First-principles data

## GeSi₃Ti₃V (Pm)
DFT (PBEsol) results
mean distance between the vanadium site and the 7 closest atoms: 2.582 Å